Calculated properties

hydrogenated amorphous silicon carbonitride (SiCN:H) with 39% H (modelled as Si36N22C28H54), reaction Si-C + CH3OH → Si-OCH3 + H-C of one molecule with one Si-C bond, at one 1.89 Å bond picked for a low product, with the attacked Si bonded to 1 H, 1 N and 2 C, and the leaving C to 1 H and 3 Si at angles of 90°, 110° and 146° to the bond by r2SCAN on r2SCAN+rVV10 geometries (remark: the same calculation in r2SCAN+rVV10 missed its lab check on reaction energies; the glass is a bond-switching model) -> reaction energy ΔE referenced to the isolated molecule and the bare glass, negative if favorable -1.93 eV
clean W(110) surface, reaction MoO2Cl2 → MoO2Cl* + Cl* at a full inhibitor layer of bis(dimethylamino)dimethylsilane (bound by SiMe2(NMe2)2 → SiC4H12N* + C2H6N*; 1.3 per nm²), less one molecule per cell,, 1.48 nm² cell by rev-vdW-DF2//r2SCAN+rVV10 (remark: not checked against measurements) -> adsorbed-product state energy with respect to the isolated reactants -4.93 eV
CH3CH2O(ads) → CH3CHO(ads) + H(ads) on the Ir(111) surface by r2SCAN+rVV10//rev-vdW-DF2 (remark: not checked against measurements) -> reaction energy E_rxn, non-interacting separate adsorbates -0.42 eV
otherwise clean In0.25Ga0.75N(10-10), reaction CH3* + H* → CH4(g) (recombinative desorption) at two bonded surface atoms (Ga-CH3 and N-H), 1.39 nm² cell by rev-vdW-DF2//r2SCAN+rVV10 (remark: not checked against measurements; one random arrangement of the alloy) -> ΔE_rxn (separated products) 1.44 eV, surface reaction energy excluding product desorption 1.24 eV, energy of desorption of the gaseous product 0.19 eV
reaction ScCp3* → Sc(cyclo[CCHCHCHCH])Cp2* + H* on Al/Sc-terminated Al3Sc(111) by r2SCAN+rVV10//rev-vdW-DF2 (remark: this method puts whole depositions too far uphill; the surface itself rearranges) -> reaction energy E_rxn, non-interacting separate adsorbates -0.93 eV
amorphous Al2O3 film surface with an areal OH density of 7.2/nm², reaction [C6H5S]* + MoCl5 → Cl* + [C6H5S]MoCl4 at a full inhibitor layer of benzenethiol (bound by PhSH + OH* → C6H5S* + H2O; 2.7 per nm²), 1.11 nm² cell by optB88-vdW//r2SCAN+rVV10 (remark: not checked against measurements; one patch of a glass that a learned potential made; the slab has a lower form) -> reaction energy from the separated reactants to the separated products -0.57 eV
dissociation of adsorbed CHNH2 into adsorbed CNH2 and H on the N/Ti-terminated TiN(100) surface by RPBE//rev-vdW-DF2 (remark: not checked against measurements) -> reaction energy E_rxn, non-interacting separate adsorbates 1.08 eV
Cl-terminated Ge(001)-(2×1), reaction SiCl2(g) + Cl* → SiCl3* (insertion in a surface bond) at a surface Sn atom next to Ge, 2.56 nm² cell by rev-vdW-DF2//r2SCAN+rVV10 (remark: not checked against measurements) -> energy change on going from the separated reactants to the product -1.84 eV